Task: estimate the SCAN result for trigonal ordered Mg0.5Hg0.5S [P3m1, trigonal] (at 2 GPa).
Answer: average electron effective mass 0.15 m0

Task: estimate the LDA result for Cs2AuBi [Cmcm].
Answer: average electron effective mass 0.20 m0

Task: estimate the LDA result for Li4HF3 [Pm-3m] (+0.75% uniaxial strain along [111]) (remark: doubtful).
Answer: average electron effective mass 1.31 m0

Q: What does rev-vdW-DF2 give for orthorhombic Mo2VReTe8 [Imm2, orthorhombic] (-1% biaxial strain in the (010) plane) (remark: doubtful)?
A: The average electron effective mass is 0.74 m0.

Task: estimate the PBEsol result for tetragonal ordered In0.25Ga0.75P [P-4m2, tetragonal] (remark: doubtful).
Answer: average electron effective mass 0.10 m0

Q: What does PBEsol give for rhombohedral Al7Sb5As2 [R3m, rhombohedral]?
A: The average electron effective mass is 0.18 m0.

Task: estimate the PBEsol result for orthorhombic SrPb4Se4S [Immm, orthorhombic] (-3% biaxial strain in the (100) plane).
Answer: average electron effective mass 0.21 m0

Task: estimate the r2SCAN result for CaGaAsO [P63mc].
Answer: average electron effective mass 0.29 m0

Task: estimate the PBEsol result for Cd2TiO4 [P4322] (on the lattice of Zn2TiO4).
Answer: average electron effective mass 0.74 m0

Q: What does mTASK give for cubic ordered SrZr0.5Ti0.5O3 [Fm-3m, cubic]?
A: The average electron effective mass is 0.68 m0.

Q: What does r2SCAN give for TiSi3O8 [P2/m] (+1.5% biaxial strain in the (001) plane) (remark: doubtful)?
A: The average electron effective mass is 1.22 m0.

Task: estimate the WC result for thortveitite-type lutetium disilicate (at 4.5 GPa).
Answer: average electron effective mass 0.48 m0

Task: estimate the r2SCAN result for tetragonal ordered CsSrAs0.5Sb0.5 [P4mm, tetragonal].
Answer: average electron effective mass 0.25 m0

Task: estimate the AM05 result for ZnSnO3 [I4/mcm].
Answer: average electron effective mass 0.15 m0

Q: What does PBEsol give for trigonal CaSn2Te3 [P-3m1, trigonal] (-2% biaxial strain in the (0001) plane)?
A: The average electron effective mass is 0.15 m0.

Q: What does r²SCAN+D3(BJ) give for triclinic C8H6BrN3O2 [P-1, triclinic] (+2.4% biaxial strain in the (001) plane, other dimensions held) (remark: doubtful)?
A: The average electron effective mass is 5.56 m0.

Task: estimate the PBEsol result for trigonal Cs2LiRhF6 [P-3m1, trigonal] (+1% uniaxial strain along [11-20]) (remark: doubtful).
Answer: average electron effective mass 7.07 m0

Task: estimate the r2SCAN result for rhombohedral Lu4ZrSn3O14 [R-3m, rhombohedral].
Answer: average electron effective mass 0.38 m0

Q: What does PBEsol give for tetragonal CsSrBi [P4/nmm, tetragonal] (at 3 GPa)?
A: The average electron effective mass is 0.18 m0.

Q: What does MS2 give for triclinic Ge4RuP4 [P1, triclinic] (-1.5% uniaxial strain along [100])?
A: The average electron effective mass is 0.26 m0.

Q: What does HLE16 give for tetragonal Cs2TlCl5 [I4mm, tetragonal]?
A: The average electron effective mass is 1.33 m0.

Task: estimate the r2SCAN result for monoclinic ordered K2Na0.5Li0.5BP2 [Cm, monoclinic] (at 3 GPa).
Answer: average electron effective mass 0.92 m0

Q: What does PBEsol give for Cs4Sr2Cl4IBr3 [Amm2]?
A: The average electron effective mass is 0.37 m0.

Q: What does PBEsol+D3(BJ) give for tetragonal CHN [I4mm, tetragonal] (at 4 GPa)?
A: The average electron effective mass is 1.32 m0.

Task: estimate the r²SCAN+D3(BJ) result for monoclinic Na2Se5 [C2/m, monoclinic].
Answer: average electron effective mass 0.23 m0

Q: What does MS2 give for trigonal TlCaSbCl6 [P312, trigonal] (on the lattice of CsCaSbCl6)?
A: The average electron effective mass is 1.31 m0.

Task: estimate the HSE06+D3 result for CaAt2 [P-3m1] (+3% biaxial strain in the (0001) plane).
Answer: average electron effective mass 0.22 m0

Q: What does rev-vdW-DF2 give for WSBr2I2 [P1]?
A: The average electron effective mass is 1.44 m0.

Q: What does PBEsol give for Mg3CdZn3O7 [R3m] (-2.4% biaxial strain in the (0001) plane)?
A: The average electron effective mass is 0.22 m0.

Task: estimate the r²SCAN+D3(BJ) result for triclinic C6H6Al2F2O4 [P-1, triclinic].
Answer: average electron effective mass 1.40 m0

In experiments on ZnTe (F-43m) at ambient pressure, the electron mass is 0.124 m_e (conduction band edge).
Task: estimate the r2SCAN result for ZnTe [P6422] (at 4 GPa).
Answer: average electron effective mass 0.24 m0

Task: estimate the PBEsol result for tetragonal ordered PbS0.4Se0.2Te0.4 [I4mm, tetragonal] (+2.4% biaxial strain in the (110) plane, other dimensions held).
Answer: average electron effective mass 0.97 m0